First-principles data

Crystal & Symmetry & Theory & Remark & E_form [eV/atom] \\
\hline
rhombohedral ordered Ga0.2Sc0.8N & R-3m & DFT-PBE & doubtful: it includes the strain energy of another functional's geometry & -1.52 \\
LiPdGaF6 & P-31c & DFT (r2SCAN) & - & -2.37 \\